Within r2SCAN+rVV10, CaClSeTl (space group R3m) is found to have a hole mass (in the ab plane) of 1.6 m_e and a hole mass (along c) of 0.43 m_e. GdLa3N4 (space group P1) was studied in r²SCAN, where its hole mass (along [1−10]) equals 0.34 m_e, its hole mass (at 5° from [110]) equals 2.0 m_e and its hole mass (at 5° from the normal to the ab plane) equals 2.9 m_e. Within r2SCAN+U, CrMg2O8Ta2 (space group P-1) is found to have a hole mass (at 20° from [1−10]) of 45 m_e. CHfLiO7P (space group Pmn2_1) was studied in r²SCAN, where its hole mass (along a) equals 7.2 m_e and its hole mass (along c) equals 25 m_e. Within r2SCAN+rVV10, HoLaNa2Te4 (space group P2/m) is found to have a hole mass (at 2° from a) of 0.59 m_e, a hole mass (along b) of 0.67 m_e and a hole mass (at 2° from the normal to the ab plane) of 1.6 m_e. Within r2SCAN+rVV10, UO2Br (space group Cmcm) is found to have a hole mass (along c) of 45 m_e. Within r²SCAN, C2HfN4 (space group Pbcn) is found to have a hole mass (along a) of 0.67 m_e, a hole mass (along b) of 1.4 m_e and a hole mass (along c) of 7.0 m_e. tetragonal BaCu2S2 was studied in r²SCAN, where its hole mass (in the ab plane) equals 1.2 m_e and its hole mass (along c) equals 3.9 m_e. Ba3S2Te (space group Immm) was studied in r2SCAN+rVV10, where its hole mass (along a) equals 0.37 m_e, its hole mass (along c) equals 1.1 m_e and its hole mass (along b) equals 2.0 m_e. Within r²SCAN, InGaO3 (space group R-3) is found to have a hole mass (in the ab plane) of 3.1 m_e and a hole mass (along c) of 2.1 m_e. Within r2SCAN+rVV10, C9H12ClN3O4 (space group P-1) is found to have a hole mass (at 3° from a) of 3.2 m_e and a hole mass (at 4° from b) of 18 m_e. BO3Rh (space group R-3c) was studied in r²SCAN, where its hole mass (in the ab plane) equals 3.6 m_e and its hole mass (along c) equals 2.6 m_e.